Calculated properties

1. Cu3Mn (space group Pmmm, no. 47), (001) in-plane biaxial strain of -1.5%: PET-OMat-S (machine-learned potential) (remark: doubtful: it relaxed to a cell whose proportions differ from the given one's by over 8%) energy relative to the unstrained cell 2.777 meV/atom, mean in-plane stress, positive in tension -2.356 GPa
2. ordered GaP0.4As0.4Sb0.2 (space group R3m, no. 160), (10-10) in-plane biaxial strain of -1.6%: GFN1-xTB (tight binding) energy relative to the unstrained cell 4.340 meV/atom, mean in-plane stress, positive in tension -1.868 GPa
3. Ni-diopside (CaNiSi2O6), +2% strain along the [001] axis, no transverse cell relaxation: rigid-ion Morse (force field) energy relative to the unstrained cell 3.199 meV/atom, uniaxial stress, positive in tension 4.520 GPa
4. NiMn (space group P4/mmm, no. 123), -1.5% [001] uniaxial strain: MEAM (force field) energy relative to the unstrained cell 0.918 meV/atom, uniaxial stress, positive in tension -1.654 GPa
5. MoReS4, sheet, under an in-plane biaxial strain of -0.8%: MACE-MPA-0 (machine-learned potential) energy relative to the unstrained cell 2.467 meV/atom, mean in-plane stress, positive in tension -1.662 N/m
6. ordered Ge0.5Si0.5O2 (space group P63, no. 173), (0001) in-plane biaxial strain of -3%: PBE energy relative to the unstrained cell 7.954 meV/atom, mean in-plane stress, positive in tension -2.365 GPa
7. ordered Hg0.5Zn0.5S0.5Se0.5 (space group R3m, no. 160), (0001) in-plane biaxial strain of -1%: Stillinger-Weber (force field) energy relative to the unstrained cell 1.784 meV/atom, mean in-plane stress, positive in tension -1.168 GPa
8. In2GaBAs4 (space group I-4, no. 82), (100) in-plane biaxial strain of +1%: PET-OMat-S (machine-learned potential) energy relative to the unstrained cell 1.440 meV/atom, mean in-plane stress, positive in tension 0.993 GPa
9. Ru3Co6Cu5 (space group P3m1, no. 156), +0.5% [0001] uniaxial strain: PET-OMat-S (machine-learned potential) energy relative to the unstrained cell 0.242 meV/atom, uniaxial stress, positive in tension 1.288 GPa
10. K2PdC2 (space group P-3m1), -0.75% biaxial strain in the (10-10) plane: PET-OMAD-S (machine-learned potential) energy relative to the unstrained cell 1.426 meV/atom, mean in-plane stress, positive in tension -1.237 GPa
11. AlVN2H (space group P-6m2, no. 187), (0001) in-plane biaxial strain of +2%: PET-OMat-S (machine-learned potential) energy relative to the unstrained cell 9.087 meV/atom, mean in-plane stress, positive in tension 7.965 GPa
12. CoNiGeSi (space group P4mm, no. 99), (100) in-plane biaxial strain of +1.5%: PET-OMat-S (machine-learned potential) energy relative to the unstrained cell 1.891 meV/atom, mean in-plane stress, positive in tension 1.650 GPa
13. fluorite-type Al2Cu, (001) in-plane biaxial strain of -1.5%: EAM (force field) energy relative to the unstrained cell 6.682 meV/atom, mean in-plane stress, positive in tension -4.644 GPa
14. MnSiN2 (space group Pna21), +3% shear strain between [100] and [001]: MACE-MPA-0 (machine-learned potential) energy relative to the unstrained cell 1.507 meV/atom, shear stress 1.463 GPa
15. HfSeTe (space group P2/m, no. 10), -1.2% [100] uniaxial strain: vdW-DF-cx energy relative to the unstrained cell 0.336 meV/atom, uniaxial stress, positive in tension -0.453 GPa
16. Ag5CuSn2 (space group Pm, no. 6), -1.5% [001] uniaxial strain: PET-MAD-S 1.6 (machine-learned potential) energy relative to the unstrained cell 0.568 meV/atom, uniaxial stress, positive in tension -0.718 GPa
17. NbVN2 (space group P-6), +1.5% biaxial strain in the (0001) plane: PET-OMat-S (machine-learned potential) energy relative to the unstrained cell 9.430 meV/atom, mean in-plane stress, positive in tension 9.928 GPa
18. ordered Hf0.5Zr0.5O2 (space group P-3m1, no. 164), under +6.75% shear between [1-100] and [11-20]: PET-OMat-S+D3(BJ) (machine-learned potential) energy relative to the unstrained cell 26.87 meV/atom, shear stress 9.246 GPa
19. stishovite (SiO2) (space group P42/mnm), -1.5% uniaxial strain along [100]: PET-OMat-S (machine-learned potential) energy relative to the unstrained cell 1.620 meV/atom, uniaxial stress, positive in tension -4.634 GPa
20. xenotime YPO4 (space group I41/amd, no. 141), under +4.5% shear between [100] and [001]: r²SCAN energy relative to the unstrained cell 5.824 meV/atom, shear stress 3.457 GPa
21. L10 FeNi (space group P4/mmm), -2% uniaxial strain along [110]: PET-OMat-S (machine-learned potential) energy relative to the unstrained cell 1.470 meV/atom, uniaxial stress, positive in tension -2.066 GPa
22. gamma-TeO2, +1.5% equibiaxial strain in (001), other strain components zero: MACE-MPA-0 (machine-learned potential) energy relative to the unstrained cell 1.371 meV/atom, mean in-plane stress, positive in tension 0.829 GPa
23. BaZrGe2 (space group Pmn21, no. 31), +1% [010] uniaxial strain: MACE-MPA-0 (machine-learned potential) energy relative to the unstrained cell 0.496 meV/atom, uniaxial stress, positive in tension 0.632 GPa
24. ordered Hf0.25Zr0.25Ti0.5O2 (space group C222, no. 21), (100) in-plane biaxial strain of +1%: PBE energy relative to the unstrained cell 1.496 meV/atom, mean in-plane stress, positive in tension 1.918 GPa
25. TiNbC2 (space group R-3m, no. 166), under +1.8% shear between [1-100] and [11-20]: PET-OMAD-S (machine-learned potential) energy relative to the unstrained cell 1.575 meV/atom, shear stress 2.713 GPa
26. Ni5Al3 (space group Cmmm, no. 65), (001) in-plane biaxial strain of -1%: PET-OMat-S (machine-learned potential) energy relative to the unstrained cell 2.088 meV/atom, mean in-plane stress, positive in tension -2.884 GPa
27. ordered Ge0.25Si0.75O2 (space group C2/m, no. 12), (100) in-plane biaxial strain of -1.5%: PBE (remark: doubtful) energy relative to the unstrained cell 6.523 meV/atom
28. LaYTa2O8 (space group P2, no. 3), +1.6% strain along the [001] axis, no transverse cell relaxation: PBEsol energy relative to the unstrained cell 2.622 meV/atom, uniaxial stress, positive in tension 4.465 GPa
29. Ga2AlAs3 (space group P3m1, no. 156), +1% [11-20] uniaxial strain: PBEsol energy relative to the unstrained cell 0.728 meV/atom, uniaxial stress, positive in tension 1.058 GPa
30. Pb2SnSe2Te (space group I4mm, no. 107), -0.75% [100] uniaxial strain: PBE energy relative to the unstrained cell 0.277 meV/atom, uniaxial stress, positive in tension -0.373 GPa
31. Pt3NiSi4 (space group Pm), +2% biaxial strain in the (010) plane: PET-OMat-S (machine-learned potential) energy relative to the unstrained cell 6.185 meV/atom, mean in-plane stress, positive in tension 3.276 GPa
32. CaPd2As2 (space group I4/mmm, no. 139), (001) in-plane biaxial strain of -4.5%: rSCAN (remark: doubtful) energy relative to the unstrained cell 30.79 meV/atom